Simulation summary

chalcopyrite manganese germanium diarsenide was studied in DFT-LDA, where its mean atomic volume equals 21 Å³/atom.